First-principles data

Compound, Space group, Functional, Result
UK2TeO7, No. 14, r2SCAN meta-GGA, elastic shear modulus 21.6 GPa; Young's modulus 56.9 GPa; negative ratio of transverse to axial strain 0.32; crystallographic density Dx 5.33 g/cc; bulk modulus under hydrostatic loading 38.3 GPa; universal elastic anisotropy (AU) 6.7
Sr3Ir3Zn, Cmcm, r2SCAN meta-GGA, average net Bader charge per Sr atom 1.31 e; average net Bader charge per Ir atom -1.33 e; average net Bader charge per Zn atom 0.06 e
BaNb2O3(PO4)2, R-3m, r2SCAN meta-GGA, ΔE(VB1–VB2) 0.00 eV
CsAg2BrCl2, P21/m, r²SCAN+rVV10, formation energy per atom -1.1 eV per atom
AlCoFe6, No. 123, r2SCAN meta-GGA, reflection dip wavelength λ_dip 410 nm; R at the reflectance dip 51 %
RbHPO3F, No. 14, r2SCAN meta-GGA, electron effective mass mn* (density of states) 0.53 m₀; conduction band effective density of states Nc at 300 K 9.7e+18 per cm³; energy of the next conduction band above the lowest one 0.49 eV; hole eff. mass 21 m₀; mdh* 14 m₀; effective valence band density of states (300 K) 1.4e+21 per cm³
K2MnP2O8, No. 147, r²SCAN+U, P–O nearest-neighbor distance 1.52 Å; Mn–O nearest-neighbor distance 1.89 Å; K–O nearest-neighbor distance 2.68 Å
Eu6OsO12, R-3, r2SCAN meta-GGA, calculated energy gap Eg in the insulating spin channel 2.53 eV
Co4AgSe8, No. 216, r2SCAN meta-GGA, interband imaginary permittivity ε″ at 0.5 eV 31; interband imaginary permittivity ε″ at 0.75 eV 43; interband imaginary permittivity ε″ at 1 eV 11; interband imaginary permittivity ε″ at 1.25 eV 12; interband imaginary permittivity ε″ at 1.5 eV 13; interband imaginary permittivity ε″ at 2 eV 13
PtGdGe, No. 62, r2SCAN meta-GGA, number of 4s electrons per germanium atom in filled states 1.4; Ge 4s-band center vs. EF (occupied states) -9.00 eV; number of 4p electrons per germanium atom in filled states 3.0; Ge 4p-band center vs. EF (occupied states) -3.16 eV
Tl3Cd2PaSe6, C2/m, r²SCAN+rVV10, formation energy per atom -0.9 eV per atom
K2Sb4O7, C2/c, r2SCAN meta-GGA, mean K Bader volume 19.8 Å3; mean Sb Bader volume 26.8 Å3; mean O Bader volume 16.5 Å3
Zn6Y2Ba, No. 191, r2SCAN meta-GGA, ρλ along the worst axis 19.2 ×10⁻¹⁶ Ω m²
Rh5MoZr6, No. 65, r2SCAN meta-GGA, bandwidth of hyperbolic dispersion 0.00 eV; average interband ε₂ between 800 and 2500 nm 38
InFe2Hf3, No. 123, r2SCAN meta-GGA, magnetic moment at the Fe site 1.69 μB
Ca4As2N, No. 139, r2SCAN meta-GGA, calculated band-gap energy 0.0 eV